pristine Ru(0001), C atom (bonded to H, N and 2 C; C-N 1.48 Å, C-C 1.52 to 1.53 Å) of intact adsorbed SiH3(NiPr2), adsorbed at an areal density of 0.99/nm² by r2SCAN+rVV10 (remark: at best metastable, as a reacted form is lower) -> bond length C-H 1.12 Å, height above the adsorbate-free surface's top heavy atom 3.4 Å